First-principles data

| Crystal | Case | Theory | Remark | Electric quadrupole coupling constant C_Q of the O-17 nucleus [MHz] |
|---|---|---|---|---|
| a-In–Ga–Zn–O with cation ratio In:Ga:Zn = 5:1:3 | O atom (bonded to 3 In and 1 Zn at 2.00 to 2.32 Å), defect-free quenched configuration #6 | LAK on r2SCAN geometries | such values missed their lab check; a learned potential made the glass | 1.78 |